DFT results

* triclinic CoCuAs2P2 (#2), 2 + 2 superlattice: PBEsol (remark: doubtful: it includes the strain energy of another functional's geometry) formation energy -0.2 eV per atom
* orthorhombic antimony sulphoiodide (SbSI) (#62): WC (remark: doubtful: it includes the strain energy of another functional's geometry) formation energy -0.4 eV per atom [observed: SbSI (phase not stated): formation enthalpy = -25.4 kcal/mol (vapour pressure measurement)]
* tetragonal Ru2Co3Ni3 (#115): r2SCAN+rVV10 (remark: doubtful: it includes the strain energy of another functional's geometry) formation energy 0.1 eV per atom
* ThGeTe (I4/mmm): r2SCAN formation energy -1.1 eV per atom
* AgCuNiSn (Pm): r2SCAN (remark: doubtful: it includes the strain energy of another functional's geometry) formation energy 0.1 eV per atom
* tetragonal Li2SrTaNbO7 (#107), 1 + 1 superlattice: MACE-MPA-0+D3(BJ) (machine-learned potential) formation energy -2.9 eV per atom
* cubic PtNiSi (#216): PBEsol formation energy -0.6 eV per atom
* Cd3STe2 (Imm2): PET-OMAD-S+D3(BJ) (machine-learned potential) formation energy -0.4 eV per atom
* hexagonal Mn3Fe3SnGe (#187), 1 + 1 superlattice: PBE (remark: doubtful: it includes the strain energy of another functional's geometry) formation energy 0.1 eV per atom
* monoclinic Hf2ZrCBN (#6), 1 + 1 superlattice: PBEsol formation energy -1.2 eV per atom
* monoclinic Na2Bi2S3Te (#8): PBE formation energy -0.7 eV per atom
* K2La2BiSb (Pmm2), 2 + 2 superlattice: PBE formation energy -0.5 eV per atom
* trigonal ordered In0.5Ga0.5Sb (#156), 1 + 1 superlattice: PBEsol formation energy -0.1 eV per atom
* trigonal ZnPbHg2S2Te2 (#156), 1 + 1 superlattice: PET-MAD-S 1.6 (machine-learned potential) formation energy -0.3 eV per atom
* hexagonal MoCrAlC (#186): LDA formation energy -0.2 eV per atom
* HfZrTi2N2 (Pm), 1 + 1 superlattice: r2SCAN (remark: doubtful: it includes the strain energy of another functional's geometry) formation energy -1.4 eV per atom